First-principles data

Formula, Symmetry, System, Method, Calculated electronic band gap [eV], measured
Sc2Se3, "P2_1/m, No. 11", "(010) face, 9.5 Å thin film", HSE, 2.19, bulk Sc2Se3 (Fddd): band gap 2.13 eV